Zn3STeSe in Cc by LDA (remark: doubtful: it includes the strain energy of another functional's geometry) -> enthalpy of formation -0.6 eV atom⁻¹
SrRhGa in P4/nmm by AM05 -> enthalpy of formation -0.6 eV atom⁻¹
Ba2LuPO6 in Fm-3m by r²SCAN -> enthalpy of formation -3.0 eV atom⁻¹
CaNiGe in P4/nmm by LDA (remark: doubtful: it includes the strain energy of another functional's geometry) -> enthalpy of formation -0.6 eV atom⁻¹